Calculated properties

| formula | space group | case | method | remark | result |
|---|---|---|---|---|---|
| MgTe | Pmmn, No. 59 | (010)-oriented surface, thickness t = 7.0 Å | BLYP | - | EA 2.85 eV |
| GeSbTe₃ | - | S_Te (next to 1 Ge and 2 Sb) in a sheet, 16.7% S substitution | HISS | - | density of states within about 0.4 eV of the Fermi energy 0.343 states/eV per atom |
| MgIn₂Ga | F222, No. 22 | - | r²SCAN+D3(BJ) | - | density of states within about 0.4 eV of the Fermi energy 0.366 states/eV per atom |
| Y₃Pd₁₂In | P4/mmm, No. 123 | V_Y× (site 1 of 2), 32 atoms per supercell, pure elements as reference | BEEF-vdW | doubtful: it includes the strain energy of another functional's geometry | E_form 4.60 eV |
| ordered Hf₀.₇₅Zr₀.₂₅O₂ | I-42m, No. 121 | - | LAK | - | E_mix (ref. HfO₂ and ZrO₂, both P42/nmc) 0.838 meV atom⁻¹ |
| Ca₂MnI₆ | - | 2D sheet | HSEsol | - | ionization potential 7.11 eV |
| ordered Mg₀.₅Hg₀.₅Se | Pmn2₁, No. 31 | I_Se (next to 1 Hg and 3 Mg), 1-in-16 replacement | vdW-DF | doubtful: it includes the strain energy of another functional's geometry | substitution energy E_sub 0.35 eV |
| RbAuCl₄ | C2/c, No. 15 | Pt_Au, 1-in-6 replacement | N12-SX | - | calculated HOMO-LUMO energy gap ΔE_HL 1.446 eV; net spin magnetic moment per cell 1 μB; highest spin moment of any atom 0.606 μB |
| Sr3SiO5 | P4/ncc | In substituting for Si, 1 in 4 | HSE06 | doubtful: the cell isn't fully relaxed | calculated widest band gap in the vicinity of the Fermi level 4.393 eV; calculated HOMO-LUMO energy gap ΔE_HL 0.000 eV; net spin magnetic moment per cell 1 μB; highest spin moment of any atom 0.384 μB |
| LuAgTe2 | P-3m1 | - | r²SCAN | - | heat of formation -1.00 eV per atom |
| RbK₃Te₂Br₈I₄ | Pm, No. 6 | - | HSE06 | - | average bond length from K to its 5 closest atoms 3.500 angstrom; average bond length from Rb to its 5 closest atoms 3.598 angstrom |
| LiBaSr3Bi3O12 | R-3m | - | TASK | - | hole eff. mass (directional harmonic avg.) 1.289 m0 |
| MgZn₆S₃Te₄ | Cm, No. 8 | I_Te (site 3 of 4), 1-in-12 replacement | r²SCAN | - | lattice constant a 17.96 angstrom; lattice constant b 4.190 angstrom; unit cell dimension c 10.11 angstrom; average distance from the dopant site to its 4 nearest neighbors 2.863 angstrom; relative change in volume per atom 1.145 % |
| MgRhPdZn | F-43m, No. 216 | In_Mg, 1-in-8 replacement | rev-vdW-DF2 | doubtful | density of states within about 0.4 eV of the Fermi energy 0.256 states/eV per atom |
| InGaWO₆ | P-42₁m, No. 113 | (100)-oriented surface, thickness t = 9.4 Å | r²SCAN+rVV10 | - | γ_surf 1.30 J/m² |
| Fe3Co2Ni3 | P4mm | (110) surface, 8.6 Å film | PBEsol | - | magnetic moment 1.66 μB/atom |
| double perovskite Ca₂MgWO₆ | - | (010)-oriented surface, thickness t = 8.3 Å | HSE06 | - | γ_surf 1.40 J/m² |
| CoPt₅ | P-62m, No. 189 | (10-10)-oriented surface, thickness t = 4.1 Å | r²SCAN | - | highest spin moment of any atom 2.347 μB |
| CrFeIr₂ | Pmm2, No. 25 | W_Cr, 1-in-8 replacement | OFR2 | doubtful: it includes the strain energy of another functional's geometry | substitution energy E_sub 0.23 eV |
| In₄AlPSb₄ | Imm2, No. 44 | (100)-oriented surface, thickness t = 6.7 Å | r²SCAN+SOC | doubtful: it includes the strain energy of another functional's geometry | γ_surf 0.50 J/m² |
| BaCu₄Se₃ | Cmcm, No. 63 | As_Se (6-fold site), 1-in-12 replacement | r²SCAN | - | substitution energy E_sub 0.68 eV |
| Sr2Au2PAs | P-6m2 | neutral Li interstitial, 24-atom cell, from the pure elements | MACE-MPA-0 (machine-learned potential) | - | E_form 1.02 eV |
| SnGe | R3m | neutral Ge vacancy (site 1 of 4), 32-atom cell, Sn-rich | vdW-DF2 | doubtful: it includes the strain energy of another functional's geometry | E_form 0.49 eV |
| SrCa2Ga2 | I4/mmm | - | r²SCAN+SOC | - | density of states within about 0.2 eV of the Fermi energy 0.739 states/eV per atom |